Q: What does PET-OMat-S (machine-learned potential) give for GST-124 [R3m] (remark: doubtful: it includes the strain energy of another functional's geometry)?
A: The E$_{form}$ is -0.10 eV per atom.
Experimentally, GeSb2Te4 (layered tetradymite-like, R-3m) has a formation enthalpy of -79.14 kJ/mol, or -0.1172 eV/atom (298 K, silver-saturated, extrapolated from 455-505 K, EMF of galvanic cells).

Q: What does PBE+rVV10L give for rock-salt carborundum [Fm-3m]?
A: The density of states within about 0.2 eV of the Fermi energy is 0.120 states/eV per atom.

Task: estimate the DFT-PBE result for a 2D form of HfSn$_2$SSe$_5$ (uniaxially strained by +1% along a shortest lattice vector, transverse dimensions unchanged) (remark: doubtful).
Answer: valence band maximum below the vacuum level 6.02 eV

Task: estimate the PBEsol+D3(BJ) result for MgZnO$_2$ [P-6m2] (under uniaxial strain of +1.6% in the [0001] direction).
Answer: E(ε) − E(0) 1.567 meV/atom and uniaxial stress (+ tensile, − compressive) 2.803 GPa